## tetragonal AlInCu$_2$Se$_4$ [I$\bar{4}$2m]
DFT (PBEsol) results
formation energy: -0.5 eV atom⁻¹

## monoclinic Zn$_3$AuNi [P2$_1$/m], (010)-oriented surface, d$_{slab}$ = 3.7 Å
HSE06 hybrid DFT results
remark: doubtful: it includes the strain energy of another functional's geometry
surface energy γ: 1.1 J/m²

## tetragonal ZnCdGe$_2$As$_4$ [I$\bar{4}$], Ga substitutional on Ge (site 2 of 2), 1/8 substitution
BEEF-vdW results
substitution energy E$_{sub}$: -0.2 eV

## K2SnI6 [P21/c]
rSCAN results
remark: doubtful: it includes the strain energy of another functional's geometry
formation energy: -1.1 eV atom⁻¹